compound, system, functional, remark, Gibbs energy ΔG of the post-reactive complex relative to the reactants at infinite separation (25 °C) [kJ mol⁻¹]
the aqueous cleavage of the Hf-O bond of Hf(OH)3-OY(OH)2(H2O) (a cluster model of doped or mixed HfO2) by H2O2 (keeping its O-O bond), "3 further explicit waters, etchant at 1 mol/L, a path on which the metal first binds the new group", ωB97M-V/C-PCM//B3LYP-D4, "this method missed its lab check; includes the metal's uptake of water; the metal may hold too few waters; forms with a further bridge, which can be much lower, were left out", -144.4